Computed values

BaPd2Bi2 [P4/mmm] by GGA-PBE => near-Fermi-level density of states (DOS, window half-width ≈ 0.2 eV) 0.473 states/eV per atom, shear modulus (VRH average) 17.69 GPa, VRH-averaged elastic modulus E 47.20 GPa, C11 83.21 GPa, C12 21.53 GPa, C13 35.54 GPa